Simulation summary

[LDA] In6WO12 (space group R-3), biaxial ε∥ = +1.5%, (0001) plane: hole mass (harmonic mean over directions) = 5.234 m_e